rhombohedral Ni3Se2 [R32] was studied in PBEsol+DMFT, where its largest long-lived d-shell local moment in the paramagnetic state equals 0.093 μ_B, its largest instantaneous d-electron local moment equals 1.021 μ_B and its mass enhancement factor equals 1.552.

Within PBEsol+DMFT, a neutral vacant Si site in CaFeRuSi2 [I-4m2, #119] (cell size N_atoms = 25) is found to have a largest long-lived d-shell local moment in the paramagnetic state of 1.991 μ_B and a largest instantaneous d-electron local moment of 2.390 μ_B.